Simulation summary

cubic BiInIr (space group F-43m, cubic), (110)-oriented surface, 6.8 Å thick | PW91 | vacuum work function 4.29 eV
CsCl-type AlRu, (110)-oriented surface, 8.5 Å thick | PBE | vacuum work function 4.70 eV
SnGe (space group C2/m), (100) surface, 5.4 Å film | PBEsol | vacuum work function 4.17 eV
hexagonal Ag3Ge (space group P-6m2, hexagonal), (11-20)-oriented surface, 5.7 Å thick | PBE | vacuum work function 4.10 eV
face-centered cubic Co, (110)-oriented surface, 5.0 Å thick | PBE | vacuum work function 4.38 eV [observed: Co (fcc, Fm-3m): work function = 5 eV]
tetragonal IrLaGe3 (space group I4mm, tetragonal), (100)-oriented surface, 8.8 Å thick | PBEsol | vacuum work function 4.19 eV
cubic RuAl2 (space group Fm-3m, cubic), (110)-oriented surface, 4.1 Å thick | LDA | vacuum work function 4.50 eV
rhombohedral CrCdTe2 (space group R3m, rhombohedral), (010)-oriented surface, 6.7 Å thick | PBEsol | vacuum work function 4.57 eV
face-centered cubic Tc, (001)-oriented surface, 21.3 Å thick | PBE | vacuum work function 4.50 eV [observed: Tc (P63/mmc): work function = 4.88 eV (polycrystal)]
tetragonal RuTiGe (space group P4/nmm, tetragonal), (001)-oriented surface, 12.1 Å thick | revPBE | vacuum work function 3.42 eV
tetragonal ZrS (space group P4/nmm, tetragonal), (001)-oriented surface, 16.1 Å thick | LDA | vacuum work function 3.62 eV
CsCl-type PbLi, (110)-oriented surface, 12.4 Å thick | PBE+D3 | vacuum work function 3.73 eV
V2N3 (space group P-3m1), (10-10) surface, 9.6 Å film | r2SCAN | vacuum work function 3.56 eV
orthorhombic Ni2GeSi (space group Pmc21, orthorhombic), (010)-oriented surface, 5.7 Å thick | PBE | vacuum work function 4.41 eV
orthorhombic NiIrSi2 (space group Pmn21, orthorhombic), (100)-oriented surface, 7.0 Å thick | PBE | vacuum work function 4.85 eV
rhombohedral AgAu (space group R-3m, rhombohedral), (11-20)-oriented surface, 7.3 Å thick | PBE | vacuum work function 4.64 eV